DFT results

[MS-PBEl] Fr4AuBr3 in Cmmm, Ag substituting for Au, 1 in 4 (remark: doubtful: it includes the strain energy of another functional's geometry): ΔE_sub = 0.79 eV
[PET-MAD-S 1.6 (machine-learned potential)] Zr3AlC2 MAX phase in P63/mmc, Si substituting for C, 1 in 16: ΔE_sub = 2.75 eV
[r2SCAN+SOC] PtAg2Cu3 in Pmmm (remark: doubtful: it includes the strain energy of another functional's geometry): enthalpy of formation = 0.08 eV atom⁻¹
[DFT (r2SCAN)] Ta2BSe2, Te substituting for Se in a sheet, 1 in 14 (remark: doubtful): vacuum work function = 5.29 eV
[r2SCAN+SOC] Ca2W2N5 in C2/m, (110) surface, 14.0 Å film: calculated bandgap energy = 0.17 eV
[hybrid DFT (HSE06)] Sc5SeS5(100) surface in No. 12, 16.4 Å film: vacuum work function = 3.28 eV
[hybrid DFT (HSE06)] SrSbS2I(110) surface in No. 11, 12.6 Å film: conduction band minimum below the vacuum level = 3.75 eV
[HISS] double perovskite Ba2MgTeO6, substitutional W impurity at the Te site, 1 in 4: calculated widest gap in the density of states around E_F = 5.813 eV, calculated gap between the highest occupied and lowest unoccupied levels = 5.813 eV